Within r²SCAN+rVV10, Pd ad-cluster of 6 atoms on W(110) (most stable isomer lying flat on the surface) is found to have a shortest Pd-Pd internuclear distance in the cluster of 2.76 angstrom, a minimum distance to surface W atoms of 2.54 angstrom, a q_B(cluster) of -3.09 e, a total Hirshfeld spin moment of the cluster of 0.0 Bohr magnetons and an E_adh (vs. isolated cluster at its as-adsorbed geometry, positive if bound) of 25.51 eV.
2-atom Pd cluster supported on α-cristobalite SiO2(101) with a single-silanol density of 4.9 nm⁻² (most stable isomer lying flat on the surface) was studied in r²SCAN+rVV10, where its shortest Pd-Pd internuclear distance in the cluster equals 2.54 angstrom, its minimum distance to surface H atoms equals 1.85 angstrom, its q_B(cluster) equals 0.01 e, its total Hirshfeld spin moment of the cluster equals 0.0 Bohr magnetons and its E_adh (vs. isolated cluster at its as-adsorbed geometry, positive if bound) equals 1.91 eV.
a 5-atom Pd cluster on Co(0001) (lowest heaped or upright form) was studied in RPBE, where its shortest Pd-Pd internuclear distance in the cluster equals 2.72 angstrom, its minimum distance to surface Co atoms equals 2.52 angstrom, its q_B(cluster) equals -0.75 e, its total Hirshfeld spin moment of the cluster equals 1.3 Bohr magnetons and its E_adh (vs. isolated cluster at its as-adsorbed geometry, positive if bound) equals 7.19 eV.
Pd ad-cluster of 5 atoms on Ta(110) (lowest-energy non-flat-lying structure) was studied in r²SCAN+rVV10, where its shortest Pd-Pd internuclear distance in the cluster equals 2.62 angstrom, its minimum distance to surface Ta atoms equals 2.52 angstrom, its q_B(cluster) equals -2.78 e, its total Hirshfeld spin moment of the cluster equals 0.0 Bohr magnetons and its E_adh (vs. isolated cluster at its as-adsorbed geometry, positive if bound) equals 15.89 eV.
palladium cluster (n = 6) on a bare GaN(10-10) substrate (most stable isomer lying flat on the surface) was studied in r²SCAN+rVV10, where its shortest Pd-Pd internuclear distance in the cluster equals 2.56 angstrom, its minimum distance to surface N atoms equals 1.99 angstrom, its q_B(cluster) equals -0.20 e, its total Hirshfeld spin moment of the cluster equals 0.0 Bohr magnetons and its E_adh (vs. isolated cluster at its as-adsorbed geometry, positive if bound) equals 11.31 eV.
Pd_4 on α-Al2O3(0001) with 15.3 μ-OH per nm² (hydroxylated surface) (most stable isomer lying flat on the surface) was studied in r²SCAN+rVV10 (remark: may include a change of the surface itself; the flat form may be barely stable, or a saddle), where its shortest Pd-Pd internuclear distance in the cluster equals 2.47 angstrom, its minimum distance to surface H atoms equals 2.19 angstrom, its q_B(cluster) equals 0.03 e, its total Hirshfeld spin moment of the cluster equals 2.0 Bohr magnetons and its E_adh (vs. isolated cluster at its as-adsorbed geometry, positive if bound) equals 2.34 eV.
Within DFT-PBEsol, a 4-atom Pd cluster on bare TiN(111), ending in Ti (lowest heaped or upright form) (remark: includes a change of the slab's own moment; the slab's magnetism may be an artefact) is found to have a shortest Pd-Pd internuclear distance in the cluster of 2.62 angstrom, a minimum distance to surface Ti atoms of 2.52 angstrom, a q_B(cluster) of -2.52 e, a total Hirshfeld spin moment of the cluster of 0.0 Bohr magnetons and an E_adh (vs. isolated cluster at its as-adsorbed geometry, positive if bound) of 11.04 eV.